| Crystal | Case | Theory | Remark | Result |
|---|---|---|---|---|
| regular Si atom (as a self-trapping site) near the interface of SiO2 on Si3N4 | 2.4 Å from interface 1 in a-Si3N4, coordinated by 4 N | HSE06 hybrid DFT | one site in one model; this method missed its lab check | isotropic hyperfine coupling constant A_iso of the 29Si nucleus with the most spin density, charge state -1 -1051.6 MHz |
| interstitial hydrogen near the interface between Si3N4 and Si(111) | z = 3.1 Å into a-Si3N4 (z = 0 at interface 2), nearest bonded atoms 2 Si at q = +1 and 1 Si at q = -1 | HSE06 hybrid DFT | one site in one model; the H stays a proton, with its electrons on the stack's own atoms; this method missed its lab check | isotropic hyperfine coupling constant A_iso of the 29Si nucleus with the most spin density, charge state 0 -666.2 MHz |
| V_N near the Si3N4/Al0.25Ga0.75N interface on the polar faces of Al0.25Ga0.75N | within amorphous Si3N4, 5.0 Å from interface 1 (Al0.25Ga0.75N (0001), metal face, against Si3N4), 3 Si neighbours at the site | HSE06 hybrid DFT | one site in one model; this method missed its lab check | isotropic hyperfine coupling constant A_iso of the 29Si nucleus with the most spin density, charge state 0 -517.0 MHz |
| missing N atom near the interface of a Si3N4 film on GaN(1-100) | 2.5 Å from interface 2 in a-Si3N4, coordinated by 3 Si | HSE06 hybrid DFT | one site in one model; this method missed its lab check | isotropic hyperfine coupling constant A_iso of the 29Si nucleus with the most spin density, charge state 0 -603.8 MHz |
| vacant Ge site near the interface between a SiO2 layer and the underlying Si0.75Ge0.25(110) held at the in-plane lattice constant of Si | 4.6 Å into the Si0.75Ge0.25 from interface 2, site bonded to 4 Si | HSE06 hybrid DFT | one site in one model; the carrier is trapped on other atoms nearby; its rebonding leaves an atom further out short of a bond; this method missed its lab check | isotropic hyperfine coupling constant A_iso of the 29Si nucleus with the most spin density, charge state -1 -294.4 MHz |
| vacant O site near the junction of SiO2 with the (111) surface of Si | 2.2 Å from interface 2 in a-SiO2, coordinated by 2 Si | HSE06 hybrid DFT | one site in one model; the carrier is trapped on other atoms nearby; its rebonding leaves an atom further out short of a bond; this method missed its lab check | isotropic hyperfine coupling constant A_iso of the 29Si nucleus with the most spin density, charge state +1 -271.1 MHz |
| interstitial H near the interface of ZrO2/SiO2 on Si(001) | 0.3 Å inside a-SiO2, from interface 4, the lower Si(001)/a-SiO2 interface, bonded to 1 O in the +1 charge state and to 1 Si in the -1 state | HSE06 hybrid DFT | one site in one model; this method missed its lab check | isotropic hyperfine coupling constant A_iso of the 29Si nucleus with the most spin density, charge state 0 -134.6 MHz |
| O-vacancy defect near the SiO2/Si0.25Ge0.75(001) interface, Si0.25Ge0.75 strain-free | 2.9 Å from interface 2 in a-SiO2, coordinated by 2 Si | HSE06 hybrid DFT | one site in one model; this method missed its lab check | isotropic hyperfine coupling constant A_iso of the 29Si nucleus with the most spin density, charge state +1 -1132.0 MHz |